DFT results

Task: estimate the r2SCAN meta-GGA result for CaGa$_2$S$_2$Se$_2$ in Cccm, orthorhombic.
Answer: theoretical E$_g$^dir 2.665 eV

Q: What does r2SCAN meta-GGA give for ordered Cs$_{0.5}$Rb$_{0.5}$HI$_2$ in I422, tetragonal?
A: The theoretical E$_g$^dir is 4.325 eV.

Q: What does DFT-LDA give for ordered Cu$_2$ZnSiSe$_{2.5}$S$_{1.5}$ in P1, triclinic (under +2.25% shear between [001] and [100])?
A: The theoretical E$_g$^dir is 0.923 eV.

Q: What does HSE06 hybrid DFT give for YCd$_2$SbO$_6$ in R3, rhombohedral (under +1.5% shear between [0001] and [11$\bar{2}$0])?
A: The theoretical E$_g$^dir is 3.530 eV, the strain energy is 0.697 meV atom⁻¹ and the shear stress σ$_s$ is 1.137 GPa.

Q: What does r2SCAN meta-GGA give for ZnGa2SiAs4 in I-42m (-2% biaxial strain in the (100) plane)?
A: The theoretical E$_g$^dir is 1.377 eV.

Task: estimate the HSE06 hybrid DFT result for CdHg$_5$S$_2$Se$_4$ in P1, triclinic ((001)-plane biaxial strain: -0.5%).
Answer: theoretical E$_g$^dir 0.251 eV

Q: What does HSE06 hybrid DFT give for strontium aluminum niobate in Fm$\bar{3}$m, cubic (+4.5% [111] uniaxial strain)?
A: The theoretical E$_g$^dir is 4.306 eV.

Q: What does HSE06@PBE give for CuAu-I Ga$_{0.5}$Al$_{0.5}$As (external pressure of 3 GPa)?
A: The theoretical E$_g$^dir is 2.043 eV.

Task: estimate the RS-DDH result for stannite silver zinc tin sulfide ((110)-plane biaxial strain: -0.5%).
Answer: theoretical E$_g$^dir 1.429 eV

Task: estimate the HSE06 hybrid DFT result for Ba$_3$NAs in P6$_3$/mmc, hexagonal.
Answer: theoretical E$_g$^dir 1.531 eV

Q: What does HSE06 hybrid DFT give for CuAl$_2$Se$_3$I in Cm, monoclinic (external pressure of 4 GPa)?
A: The theoretical E$_g$^dir is 2.441 eV.

Q: What does HISS give for MgBi$_4$O$_8$ in P$\bar{1}$, triclinic ((001)-plane biaxial strain: +2%)?
A: The theoretical E$_g$^dir is 2.741 eV, the strain energy is 6.580 meV atom⁻¹ and the mean in-plane stress σ$_∥$ (positive = tensile) is 3.402 GPa.

Q: What does AK13 give for Mg5SSe4 in Immm (+1.2% uniaxial strain along [010])?
A: The theoretical E$_g$^dir is 3.479 eV.

Q: What does HSE06 hybrid DFT give for ordered Mg$_{0.75}$Hg$_{0.25}$Se in P$\bar{4}$3m, cubic ((111)-plane biaxial strain: +2.4%)?
A: The theoretical E$_g$^dir is 2.049 eV.

Q: What does HSE06 hybrid DFT give for ordered In$_{1.25}$Ga$_{0.25}$Al$_{0.5}$O$_3$ in P1, triclinic (+3% biaxial (100) strain at constant perpendicular cell length)?
A: The theoretical E$_g$^dir is 3.210 eV.

Task: estimate the DFT (PBEsol) result for SrPtO3 in P63mc (on the lattice of SrNiO3) (remark: doubtful: the gap is so narrow that the bands may be crossed or inverted).
Answer: theoretical E$_g$^dir 0.505 eV